ωB97X-D3(BJ) predicts that the transition state of the gas-phase oxidative addition Ir(hfac)(CO) + CH3CH2I → Ir(C2H5)(hfac)I(CO) (singlet path; hfac: hexafluoroacetylacetonate) has a bond-breaking C···I distance of 2.42 angstrom, a Mayer bond order of the scissile carbon–iodine bond of 0.70, a length of the developing iridium–carbon bond of 2.59 angstrom, a MBO(Ir···C) for the bond being formed of 0.32, a length of the developing iridium–iodine bond of 2.57 angstrom and a MBO(Ir···I) for the bond being formed of 0.73.